compound  space group  method  result
trirutile V<sub>2</sub>LiF<sub>6</sub>  -  r2SCAN+U  D<sub>calc</sub> 3.66 g cm⁻³; energy relative to competing phases -15 meV atom⁻¹; DOS(E<sub>F</sub>) 0.25 per eV per atom
yttrium titanium oxide (Y<sub>2</sub>TiO<sub>5</sub>)  P2<sub>1</sub>/m  r2SCAN+rVV10  D<sub>calc</sub> 4.80 g cm⁻³; atomisation energy per atom 7.26 eV/atom